DFT results

| Formula | Symmetry | System | Theory | Result |
|---|---|---|---|---|
| GaSb | - | (110)-oriented slab, thickness ≈ 11 Å | PBE | ionization energy 4.50 eV |
| Pt3SSe5 | P31m | sheet, 1 layer | HSE06 | calculated band gap 2.10 eV |